Simulation summary

Within DFT-r2SCAN, Ga5SiP2As3Sb (#8) (widely separated impurity pair) is found to have an a-axis lattice constant of 13.88 Å, a b-axis length of 8.118 Å, a c lattice constant of 11.82 Å and a closest separation of the Si atom pair of 5.654 Å.
Within DFT-r2SCAN, La2MnZnN (P4/mmm) is found to have an a-axis lattice constant of 5.289 Å and a c lattice constant of 3.813 Å.